Simulation summary

Calculations on CdCa$_2$As$_2$(100) surface (#36) (8.6 Å thick film) with r2SCAN+SOC (remark: doubtful: it includes the strain energy of another functional's geometry) yield a surface energy per unit area of 0.99 J/m². Calculations on the (100) surface of Ag4ZnIn2 (C2/m) (11.9 Å film) with HSE06 hybrid DFT (remark: doubtful: it includes the strain energy of another functional's geometry) yield a surface energy per unit area of 0.70 J/m². Calculations on Al$_2$In$_3$P$_5$(010) surface (#12) (5.6 Å thick film) with r2SCAN+SOC (remark: doubtful: it includes the strain energy of another functional's geometry) yield a surface energy per unit area of 0.67 J/m². With GGA-PBEsol, we obtain for the (110) surface of ScHfRhCo (F-43m) (8.9 Å film) a surface energy per unit area of 1.74 J/m².